Simulation summary

Within GGA-PBEsol, the 180° domain wall on (100) in polar orthorhombic (Pca21) Hf0.5Zr0.5O2 (with the tetragonal pattern reversed and the polar layers in register, cations ordered in planes that alternate along c, at +1% biaxial strain across the polar axis) (remark: not checked against measurements) is found to have a σ_DW of 283.4 mJ/m², a barrier for the whole wall to move one step with oxygen crossing the cation plane of 31.9 mJ/m² and a ΔP_wall, oxygen crossing the cation plane of 136.3 μC/cm2.